{"formula": "gaseous Sn(OH)(dmap)", "case": "name: (1-dimethylamino-2-propoxo)(hydroxo)tin", "xc": "r²SCAN-D4//ωB97X-D3(BJ)", "remark": "not checked against measurements", "vertical ionization energy [eV]": 7.92, "adiabatic ionization energy [eV]": 7.61}
{"formula": "gaseous V(OH)4", "case": "name: tetrahydroxovanadium", "xc": "PBE0-D3(BJ)//ωB97X-D3(BJ)", "remark": "not checked against measurements", "vertical ionization energy [eV]": 8.68, "adiabatic ionization energy [eV]": 7.95, "electron affinity at the fixed neutral geometry [eV]": 0.40, "adiabatic electron affinity EA_ad [eV]": 1.25, "vertical detachment energy of the anion [eV]": 2.11}
{"formula": "gaseous Y(NH2)", "case": "name: amidoyttrium", "xc": "CCSD(T)//ωB97X-D3(BJ)", "remark": "not checked against measurements", "vertical ionization energy [eV]": 6.18, "adiabatic ionization energy [eV]": 6.16}
{"formula": "gaseous V(NH2)2", "case": "name: diamidovanadium", "xc": "CCSD(T)//ωB97X-D3(BJ)", "remark": "not checked against measurements", "vertical ionization energy [eV]": 7.27, "adiabatic ionization energy [eV]": 6.89, "electron affinity at the fixed neutral geometry [eV]": 0.28}
{"formula": "gaseous SbCl2(NHMe)", "case": "name: dichloro(methylamido)antimony", "xc": "ωB97M-V//ωB97X-D3(BJ)", "remark": "not checked against measurements", "vertical ionization energy [eV]": 9.44, "adiabatic electron affinity EA_ad [eV]": 1.56, "vertical detachment energy of the anion [eV]": 2.89}
{"formula": "gaseous CoClBr2", "case": "name: dibromochlorocobalt", "xc": "ωB97M-V//ωB97X-D3(BJ)", "remark": "not checked against measurements", "vertical ionization energy [eV]": 10.50, "adiabatic electron affinity EA_ad [eV]": 4.65}
{"formula": "gaseous TeH(SMe)", "case": "name: hydrido(methanethiolato)tellurium", "xc": "CCSD(T)//ωB97X-D3(BJ)", "remark": "not checked against measurements", "vertical ionization energy [eV]": 8.65, "adiabatic ionization energy [eV]": 8.10, "adiabatic electron affinity EA_ad [eV]": 0.81, "vertical detachment energy of the anion [eV]": 1.60}
{"formula": "gaseous PCl2(OtBu)", "case": "name: (tert-butoxy)dichlorophosphine", "xc": "PBE0-D3(BJ)//ωB97X-D3(BJ)", "remark": "not checked against measurements", "vertical ionization energy [eV]": 9.54, "adiabatic ionization energy [eV]": 8.65, "adiabatic electron affinity EA_ad [eV]": 1.00, "vertical detachment energy of the anion [eV]": 3.21}
{"formula": "gaseous GeMeBr", "case": "name: bromo(methyl)germanium", "xc": "PBE0-D3(BJ)//ωB97X-D3(BJ)", "remark": "not checked against measurements", "vertical ionization energy [eV]": 8.86, "adiabatic ionization energy [eV]": 8.54, "electron affinity at the fixed neutral geometry [eV]": 0.97, "adiabatic electron affinity EA_ad [eV]": 1.15, "vertical detachment energy of the anion [eV]": 1.28}
{"formula": "gaseous OsMe2", "case": "name: dimethylosmium", "xc": "ωB97M-V//ωB97X-D3(BJ)", "remark": "not checked against measurements", "vertical ionization energy [eV]": 7.51, "adiabatic ionization energy [eV]": 7.49, "electron affinity at the fixed neutral geometry [eV]": 0.62, "adiabatic electron affinity EA_ad [eV]": 1.15, "vertical detachment energy of the anion [eV]": 1.83}
{"formula": "gaseous IrClBr3", "case": "name: tribromochloroiridium", "xc": "PBE0-D3(BJ)//ωB97X-D3(BJ)", "remark": "not checked against measurements; a ground state's spin is unsure", "vertical ionization energy [eV]": 9.02, "adiabatic ionization energy [eV]": 8.75, "electron affinity at the fixed neutral geometry [eV]": 3.40, "adiabatic electron affinity EA_ad [eV]": 4.35}
{"formula": "gaseous SiH3(tBu)", "case": "name: (tert-butyl)silane", "xc": "CCSD(T)//ωB97X-D3(BJ)", "remark": "not checked against measurements", "vertical ionization energy [eV]": 10.08, "adiabatic ionization energy [eV]": 9.10}
{"formula": "gaseous P(OMe)", "case": "name: methoxophosphorus", "xc": "ωB97M-V//ωB97X-D3(BJ)", "remark": "not checked against measurements", "vertical ionization energy [eV]": 8.14, "adiabatic ionization energy [eV]": 7.79, "electron affinity at the fixed neutral geometry [eV]": 0.57, "adiabatic electron affinity EA_ad [eV]": 0.70, "vertical detachment energy of the anion [eV]": 0.79}
{"formula": "gaseous SbO2(OH)", "case": "name: hydroxodioxoantimony", "xc": "ωB97M-V//ωB97X-D3(BJ)", "remark": "not checked against measurements", "vertical ionization energy [eV]": 11.35, "adiabatic ionization energy [eV]": 10.85, "electron affinity at the fixed neutral geometry [eV]": 1.63, "adiabatic electron affinity EA_ad [eV]": 3.04}
{"formula": "gaseous IrO2H2", "case": "name: dihydridodioxoiridium", "xc": "B2GP-PLYP-D3(BJ)//ωB97X-D3(BJ)", "remark": "not checked against measurements", "vertical ionization energy [eV]": 8.96, "adiabatic ionization energy [eV]": 8.83, "electron affinity at the fixed neutral geometry [eV]": 1.30}
{"formula": "gaseous ZnMe(NSi2H6)", "case": "name: (disilylamido)(methyl)zinc", "xc": "CCSD(T)//ωB97X-D3(BJ)", "remark": "not checked against measurements", "vertical ionization energy [eV]": 9.37, "adiabatic ionization energy [eV]": 8.83, "adiabatic electron affinity EA_ad [eV]": 0.12, "vertical detachment energy of the anion [eV]": 1.37}